Calculated properties

bare Ru(0001), hexanethiol adsorbed, 1.01 nm² cell by rev-vdW-DF2//r²SCAN+rVV10 (remark: this method missed its lab check on desorption) → molecular ΔE_ads (negative for binding) -1.97 eV
NH₂/NH-terminated β-Si₃N₄(0001) (6.0 NH₂/nm², 6.0 NH/nm²), etch step (*N)2SnF2 + HCl(g) → (*N)SnClF2 + *NH (HCl breaking the Sn-N back bond; once the site has reacted with 1 HF; Sn in place of the reacting Si atom; the site also has a dative bond to *NH2), supercell cross-section 1.50 nm² by r²SCAN+rVV10 → d(Sn–Cl) of the new bond in the product 2.38 angstrom, d(N–H) of the new bond in the product 1.03 angstrom
ligand-exchange pathway from AlF₃ + Si₂H₆ to AlHF₂ + SiH₃SiH₂F in the gas phase by r²SCAN-D4//ωB97X-D3(BJ) (remark: not checked against measurements; the saddle lies below the separated products) → ΔH‡(298 K) relative to separated reactants on the singlet surface 23.9 kJ/mol
HfO2/SiO2 on Si(110), mean line of the regular O atoms inside the amorphous SiO2 on the channel's lower face in a stack by HSE06 ΔSCF (remark: one small model of the interface; includes this model's interface dipole) → O 1s BE (vs. Si VBM, calibrated to one measured peak) 531.76 eV
reaction CuH* + H* → Cu* + H2* on Al-terminated θ-CuAl2(001) by harmonic transition-state theory on r²SCAN+rVV10//rev-vdW-DF2 (remark: the same calculation in rev-vdW-DF2 missed its lab check on barriers; the saddle is only one stage's, and another may be higher; a lower minimum lies just before the saddle; DFT didn't follow the whole path) → 200 °C forward rate constant per site at unit coverages, log10(k/s⁻¹) 8.1, 300 °C forward rate constant per site at unit coverages, log10(k/s⁻¹) 9.0, 400 °C forward rate constant per site at unit coverages, log10(k/s⁻¹) 9.7
gaseous AlH(iBu), name: hydrido(isobutyl)aluminium by r²SCAN-D4//ωB97X-D3(BJ) (remark: not checked against measurements) → vertical IP 7.18 eV, electron affinity (vertical) 0.47 eV, adiabatic electron affinity (AEA) 0.90 eV, vertical detachment energy (VDE) of the anion 1.15 eV
bixbyite In₂O₃ exposing an adsorbate-free (111) plane, surface O atom (bonded to H and 3 In; 0.1 Å above the adsorbate-free surface's top heavy atom) beside reacted EtSH (split into C2H5S (on In) and H (on O)), areal coverage of 0.56 per square nanometer by r²SCAN ΔSCF on r²SCAN+rVV10 geometries (remark: its lab check passed, but had no case like this; other products may be lower) → O 1s core ionization energy (relative to the vacuum level of the surface with no adsorbate, calibrated using one experimental peak) 537.00 eV, EB(O 1s) − EB(substrate O 1s) 2.06 eV, initial-state component of the O 1s binding energy shift with respect to the substrate line 0.94 eV, ΔBE_final(O 1s) vs. substrate peak 1.12 eV
NiCl2(10-14), reaction Ni* + NMe3(g) → Ni(NMe3)* at a top Ni atom (originally bonded to 5 Cl), 1.44 nm² cell by rev-vdW-DF2//r²SCAN+rVV10 (remark: not checked against measurements) → reaction energy of the ligand's uptake -1.16 eV
SiO₂/Si(110) (model 2), O atom (bonded to 1 H at 0.96 Å and 1 Si at 1.60 Å with an angle of 127°; 3.5 Å into the amorphous SiO2 from the interface) in a stack by DFT-HSE06 (remark: one small model of the interface) → ground-state intrinsic atomic orbital (IAO) charge on the oxygen atom -0.85 e
self-diffusion along the Σ9 (221)[11̄0] symmetric tilt GB in fcc Al by DFT-PBEsol (remark: the same calculation in r2SCAN missed its lab check) → Arrhenius activation energy for diffusion along [11̄0], including any point-defect formation term 0.75 eV, Arrhenius activation energy for diffusion along [114̄], including any point-defect formation term 0.75 eV, minimum activation energy over directions, referenced to bulk diffusion -0.64 eV
gas-phase dissociative ionization e⁻ + MoO(acac) → Mo(acac)⁺ + O + 2 e⁻, acac: acetylacetonato by r²SCAN-D4//ωB97X-D3(BJ) (remark: not checked against measurements; a ground state's spin is unsure) → 0 K thermochemical threshold energy 12.66 eV
Cl on O's site in a stack of amorphous HfO2 between Ti3AlC(001) electrodes, 1.9 Å from the electrode's outer plane at interface 1, at a site bonded to 1 Al + 2 Hf, 7.2×10¹³ per cm² by DFT-HSE06 (remark: one site in one model; includes a wider rearrangement of the stack; run without spin; only its sign was checked against measurements) → ΔΦe, positive for increasing effective work function -0.04 eV
the gas-phase dissociative ionization e⁻ + InFCl → InF + Cl⁺ + 2 e⁻ by PBE0-D3(BJ)//ωB97X-D3(BJ) (remark: not checked against measurements) → 0 K thermochemical threshold energy 14.78 eV
a-InGaZnO₄ (cooling rate 270 K/ps), O atom (bonded to 3 In and 1 Zn; 3.98 Å from the defect) at interstitial H (charge +1; as a hydroxyl; nearest metals Zn at 2.5 Å, Ga at 2.6 Å, In at 2.6 Å, Zn at 2.9 Å and In at 3.1 Å) by LAK on r²SCAN geometries (remark: such values missed their lab check; a learned potential made the glass) → C_Q(¹⁷O) 2.40 MHz
free-standing Hf₀.₅Zr₀.₅O₂ slab (parent phase: polar orthorhombic Pca21, orientation: (010), cation layers: 6), each surface takes up 2 O as peroxide per 27 Å² cell, polar direction c, Hf and Zr ordered in alternate layers by HSE06 on r²SCAN+rVV10 geometries (remark: this method missed its lab check; the k-mesh can miss a band edge) → mean bulk-based ionization potential (IP) of the top and bottom surfaces 10.32 eV
freestanding HfO₂ membrane with (010) faces and 6 cation layers, derived from the monoclinic P21/c polymorph, HCl adsorbed on both faces, 2 per 26 Å² on each by r²SCAN+rVV10 (remark: not checked against measurements) → ⟨q_Bader⟩ of cations in cation layer 1 (surface layer = 1, average of both faces) 2.61 e, ⟨q_Bader⟩ of cations in cation layer 2 (surface layer = 1, average of both faces) 2.65 e, ⟨q_Bader⟩ of cations in cation layer 3 (surface layer = 1, average of both faces) 2.65 e